Simulation summary

- scandium palladium silicide (Sc3Pd2Si3) (space group No. 63): r2SCAN meta-GGA elastic constant (C44) 84.0 GPa, elastic constant (C55) 68.0 GPa, elastic constant (C66) 71.4 GPa
- tantalum tungsten silicide (TaWSi4) (space group No. 12): r2SCAN meta-GGA elastic constant (C44) 216 GPa, elastic constant (C55) 194 GPa, elastic constant (C66) 215 GPa, elastic constant (C15) 1.0 GPa, elastic constant (C25) -16.7 GPa, elastic constant (C35) 53.6 GPa
- indium aluminum telluride (InAl4Te7) (space group No. 31): r²SCAN+rVV10 elastic constant (C44) 5.9 GPa, elastic constant (C55) 13.4 GPa, elastic constant (C66) 11.5 GPa
- Cs2Sn(IO3)6 (space group No. 148): r2SCAN meta-GGA elastic constant (C11) 59.0 GPa, elastic constant (C12) 18.7 GPa, elastic constant (C13) 6.5 GPa, elastic constant (C33) 49.4 GPa, elastic constant (C44) 17.6 GPa, elastic constant (C14) -3.3 GPa
- intermetallic La6Zn5Sn (space group No. 65): r2SCAN meta-GGA elastic constant (C44) 29.8 GPa, elastic constant (C55) 33.2 GPa, elastic constant (C66) 11.3 GPa
- intermetallic ScHfCu2Sn2 (space group No. 156): r2SCAN meta-GGA elastic constant (C11) 202 GPa, elastic constant (C12) 79.3 GPa, elastic constant (C13) 59.5 GPa, elastic constant (C33) 143 GPa, elastic constant (C44) 74.3 GPa, elastic constant (C14) -0.3 GPa
- intermetallic Ba2AgAl2 (space group No. 15): r2SCAN meta-GGA elastic constant (C11) 51.7 GPa, elastic constant (C12) 20.6 GPa, elastic constant (C13) 20.5 GPa, elastic constant (C22) 59.5 GPa, elastic constant (C23) 12.1 GPa, elastic constant (C33) 79.6 GPa
- intermetallic Sc8Co2In (space group No. 44): r2SCAN meta-GGA elastic constant (C44) 32.3 GPa, elastic constant (C55) 44.1 GPa, elastic constant (C66) 44.2 GPa